When the (010) surface plane of strontium magnesium hydride (SrMgH4) [Cmc21] (6.6 Å film) is calculated with HSE06, the E_surf is 0.3 J m⁻².